First-principles data

Zr2TiSnN4Cl4 in Fmm2, sheet, 1 layer / r2SCAN+D3(BJ) / EA 5.1 eV
rhodium sesquisulfide (Rh$_2$S$_3$), film, in (0001) orientation,, approximately 8 Å thick, with Al on the outermost Rh sites / rSCAN / EA 5.4 eV
MoReS2Te2 in Imm2, (110) surface, 10.0 Å film / RPBE / EA 4.3 eV
w-aluminium nitride(11$\bar{2}$0) slab, film 7.8 angstroms in thickness / vdW-DF-cx / EA 3.0 eV [measured: AlN (wurtzite, P63mc): electron affinity = 1.9 eV (298 K)]